Computed values

According to r2SCAN, an O vacancy with added F near the interface of SiO2 on Si0.75Ge0.25(001) strained to Si (1.8 Å from interface 1 on the amorphous SiO2 side) (remark: one site in one model; not checked against measurements) has a binding energy Eb referenced to an isolated F atom, positive for a bound state, with the defect charge unchanged at 0 of 4.55 eV, an energy cost of removing the bound F as a free atom with EF at mid-gap of Si0.75Ge0.25 of 4.55 eV and an energy released on binding a free F atom with the Fermi level at the bottom of the Si0.75Ge0.25 conduction band of 4.60 eV.

According to RPBE//r²SCAN+rVV10, the etch step *TiF2 + *F → TiF3(g) (the Ti is an adatom, and takes F from the terrace) on Ti(0001) with 3.4 F/nm² on the terrace (cell area 1.19 nm²) (remark: not checked against measurements; its electronic state is in doubt; r2SCAN+rVV10's magnetism here may be an artefact) has an energy change of the surface reaction up to the adsorbed products, without desorption of 0.54 eV and an energy change to the adsorbed product in its lowest-energy binding mode found of 0.14 eV.